First-principles data

r²SCAN+rVV10 predicts that the reaction WCl5 → WCl4* + Cl* (dissociative adsorption) on clean Cu(111) (0.88 nm² simulation cell) has a q_Bader of the reacting Cu atom at the TS of 0.15 e, a q_Bader of the reacting W atom at the TS of 1.61 e and a q_Bader of the reacting Cl atom at the TS of -0.56 e.
r²SCAN+rVV10 gives the reaction Ru(dmpd)2 → C14H21Ru* + H* (by C-H scission; Ru(dmpd)2 = bis(2,4-dimethylpentadienyl)ruthenium) on Cu2O(100) with 5.6 bridging OH/nm² (model of native copper oxide) (1.43 nm² periodic slab model) a Bader partial charge on the reacting Cu atom in the transition-state structure of 0.53 e, a Bader partial charge on the reacting O atom in the transition-state structure of -1.16 e, a Bader partial charge on the reacting C atom in the transition-state structure of -0.48 e and a Bader partial charge on the reacting H atom in the transition-state structure of 0.43 e.